ScMn2Ga4 in I4/mmm, scandium-site lanthanum, 1 in 4
functional: PBEsol
lattice constant a: 6.402 Å
lattice constant c: 5.148 Å
mean distance from the doped site to its 4 nearest neighbours: 2.846 Å
change in volume per atom: 3.476 %

CsReF6 (11-20) in R-3, 8.0 Å film
functional: PBEsol
remark: doubtful: the gap is so narrow that the bands may be crossed or inverted
theoretical band gap: 0.02 eV

Be4Fe3RuSi4 in Imm2
functional: r2SCAN
energy of mixing from BeRuSi and BeFeSi in the I4mm structure: 21.77 meV/atom

NbCr2S6 in C2/m
functional: HSE06
largest spin moment on one atom: 2.965 μB

L-Mg2NF (110), 8.9 Å film
functional: HSEsol
ionization potential: 4.66 eV

TiNb3C2N2 (100) in I4/mmm, 10.9 Å film
functional: HSE06
work function: 3.40 eV

HfPtSi in Pnma, Mn substituting for Si, 1 in 8
functional: r²SCAN+rVV10
substitution energy: 2.12 eV

La6SiP2S3 in C2/m, neutral silicon self-interstitial, 36-atom cell, from the pure elements
functional: PBEsol
remark: doubtful: it relaxed to a cell whose proportions differ from the given one's by over 8%
formation energy: 0.99 eV

Pt3Pd7 in C2/m
functional: LDA
density of states within about 0.2 eV of the Fermi level: 1.957 states/eV per atom

Pa3P4 in I-43d
functional: optB88-vdW
density of states within about 0.4 eV of the Fermi level: 1.448 states/eV per atom

BaAu4Bi in F-43m, gold-site silver, 1 in 16
functional: r2SCAN
density of states within about 0.4 eV of the Fermi level: 0.309 states/eV per atom

MnFe3Co, (010)-oriented film, about 8 Å thick (on the ordered crystal's own axes), with Pt for the outermost Mn
functional: r2SCAN
density of states within about 0.2 eV of the Fermi level: 0.629 states/eV per atom
spin polarisation near the Fermi level: -55.58 %
largest spin moment on one atom: 3.359 μB

Nb5O2 in I4/mmm
functional: HSE06+D3(BJ)
theoretical band gap: 0.00 eV

YAgSnPbS4 in P2/m
functional: r2SCAN
mean distance from Sn to its 6 nearest neighbours: 2.897 Å
mean distance from Pb to its 6 nearest neighbours: 2.977 Å

Ta4Ti2SnPb in C2
functional: r2SCAN
density: 12.76 g/cm³
mean distance to the nearest neighbour: 2.717 Å
lattice constant a: 12.96 Å
lattice constant b: 7.468 Å
lattice constant c: 7.504 Å
β of the conventional cell: 124.8 °

Hf5Ta2C7 in P-1, neutral tantalum antisite on the hafnium site (site 2 of 3), 28-atom cell
functional: r2SCAN
density of states within about 0.4 eV of the Fermi level: 0.211 states/eV per atom

ScHf5N5 in P-1, neutral vacant hafnium site (site 3 of 3), 33-atom cell, from the pure elements
functional: MACE-MPA-0 (machine-learned potential)
formation energy: 3.18 eV

Au9CuIn2 in P4/mmm
functional: rMS-RPBEl
density of states within about 0.4 eV of the Fermi level: 0.324 states/eV per atom

HgZn3SSe3 in Cm
functional: EV93
mean electron effective mass: 0.12 electron masses

Zr4Si4Te2SeS in I4mm
functional: optB88-vdW
theoretical band gap: 0.00 eV

Ca5Sb3 in P63/mcm, Pb substituting for Sb, 1 in 12
functional: r²SCAN+SOC
remark: doubtful: it includes the strain energy of another functional's geometry
substitution energy: 1.07 eV

Sc9Hf6As2N10 in Cm, far pair
functional: r2SCAN
lattice constant a: 10.98 Å
lattice constant b: 10.02 Å
lattice constant c: 8.122 Å
shortest distance between the two As atoms: 4.780 Å

KNaSn2Cl6 in R3, neutral tin self-interstitial, 30-atom cell
functional: PBEsol
largest shift of a host atom: 1.540 Å

CsPbBr3 (100) in Cmcm, 8.9 Å film
functional: PBEsol
theoretical band gap: 2.61 eV